Calculated properties

Co (Fm-3m), C-O pair (interstitial C and interstitial O), 108-site supercell, 2.58 Å apart, sharing 2 host neighbours, C beside 6 Co, O beside 6 Co, antiparallel moments / r²SCAN / atomic magnetic moment of carbon 0.16 μB / atomic magnetic moment of oxygen 0.19 μB
bare Cu(100), O atom (in OH; bonded to H, and to 4 Cu of the surface) of the adsorbed product of the step H2O → OH* + H* (H2O dissociates at a bond to H), coverage 0.99 per nm² / r²SCAN ΔSCF on r²SCAN+rVV10 geometries (remark: the product may have lower forms) / O 1s core-level binding energy (CLBE, Fermi-level reference, aligned to one measured peak) 531.40 eV
a parallel bilayer of GaSe-type AlSe in AbbA BccB stacking, sites lettered from the bottom, anions in capitals / HSE06 on r²SCAN+rVV10 geometries (remark: not checked against measurements) / calculated energy gap 2.3 eV
wurtzite gallium mononitride, Au_i, charge 0, spin 1/2, about C1 symmetry, nucleus: N with 4 Ga at 1.90 to 1.96 Å, 1.9 Å from the atom with the most spin / HSE06 / ¹⁴N HFC principal value A_ii (lowest in magnitude) 22.9 MHz / intermediate-magnitude principal value of the ¹⁴N hyperfine tensor 23.1 MHz / ¹⁴N hyperfine A-tensor eigenvalue with the largest absolute value 33.5 MHz / core spin-polarisation contribution to the ¹⁴N Fermi contact term -3.02 MHz
a Si dangling bond (backed by three O) near the interface of SiO2 on Si0.5Ge0.5(001) strained to Si, 3.6 Å into the amorphous SiO2 from interface 2, total charge 0, reaction: Si-H + NH3 → Si-NH2 + H2 / HISS (remark: one path at one site in one model; an end point may not be fully relaxed; not checked against measurements) / transition-state energy relative to the isolated neutral passivated site and gas-phase NH3 1.72 eV
baddeleyite (zirconium(IV) oxide), Si_Zr–Ge_Zr complex, charge state 0 / r²SCAN / Bader charge of one O atom 1.4 Å from the defect center -1.51 e / Bader charge of one O atom 1.9 Å from the defect center -1.30 e / Bader charge of one O atom 2.0 Å from the defect center -1.48 e / Bader charge of one O atom 2.3 Å from the defect center -1.30 e / Bader charge of one O atom 2.6 Å from the defect center -1.32 e / Bader charge on a single O atom at 2.9 Å from the defect centre, the lower of 2 distinct values there -1.51 e
0.25 ML O(fcc)/Pt(111)-(2×2), surface Pt atom (bonded to 9 Pt, and to C of the adsorbate; 1.1 Å below the adsorbate-free surface's top heavy atom) beside the adsorbed product of the step Ru(dmbd)(CO)3 → Ru(dmbd)(CO)2* + CO* (dmbd = 2,3-dimethylbutadiene), 0.94 nm⁻² coverage / r²SCAN on r²SCAN+rVV10 geometries (remark: the program warned about the relaxation's electronic state; the product may have lower forms) / ground-state q_Bader(Pt) 0.10 e / q_Bader(Pt) with the core hole (hole charge included) 0.12 e
a-GaZnO (Ga:Zn = 5:1), O atom (bonded to 2 Ga and 1 Zn; 2.85 Å from the defect) at an O vacancy (charge +2; the missing O was bonded to 3 Ga; nearest metals Ga at 2.1 Å, Ga at 2.6 Å, Ga at 2.7 Å, Ga at 2.9 Å and Ga at 3.8 Å) / HSE06 on r²SCAN geometries (remark: such values missed their lab check; a learned potential made the glass; includes a lasting rearrangement of the glass) / oxygen-17 quadrupolar coupling C_Q -6.12 MHz
a shorted capacitor of polar (Pca21) Hf0.5Zr0.5O2 (001) between RuAl(110) electrodes, 8 cation planes thick, ordered alloy, CsCl-type RuAl strained to fit the film, abrupt single-domain model, polarization counted from cubic fluorite, with 1/2 O removed and 1/2 N added for each outermost cation at its top interface / r²SCAN+rVV10 (remark: not checked against measurements; such voltages were far off in lab checks, mostly with the wrong sign) / built-in bias from the top-minus-bottom electron barrier difference at zero electric displacement 0.01 V
Al(CH3)2Cl* → Al(CH3)Cl* + CH3* on F-precovered (9.8 nm⁻²) Al/Ir-terminated IrAl(110), cell cross-section 1.02 nm^2 / RPBE//rev-vdW-DF2 (remark: the surface itself rearranges; the layer rearranges into a higher form than its reference, and a lower one may exist; an adsorbed state may be short-lived; it may split as it lands; the layer has a lower arrangement that the search missed; the barrier may be too high, as the path starts above the reactants' lowest state; the saddle has no imaginary mode on a rigid slab; the search may have missed a lower arrangement of the layer; may include a further rebuilding of the surface; an earlier saddle may be higher; further bonds break past the saddle) / activation energy (E_a) relative to the adsorbed reactant state 0.50 eV
Ti monomer on Nb(110) / r²SCAN+rVV10 (remark: functionals disagree on its spin) / closest Nb separation at the diffusion saddle point (lowest-barrier hop) 2.56 angstrom / height above the topmost atom of the clean surface at the saddle point of the lowest-barrier hop 1.99 angstrom / Bader charge at the transition state for the most favourable hop 0.45 e / magnitude of the Hirshfeld atomic spin population N↑ − N↓ of the adatom at the easiest hop's saddle point 1.64 μB
the aqueous oxidation of the Ge-Si bond of Ge(OH)F2-SiH3 (a cluster model of SiGe) by H2O2, 3 further explicit waters, etchant at 1 mol/L, multistep oxidation / ωB97M-V/C-PCM//B3LYP-D4 (remark: this method missed its lab check) / Gibbs energy of the fourth intermediate relative to the separated reactants (with the bond broken and nothing in its place, 25 °C) -50.8 kJ/mol / free energy of the product complex with respect to the isolated reactants at 25 °C -425.9 kJ/mol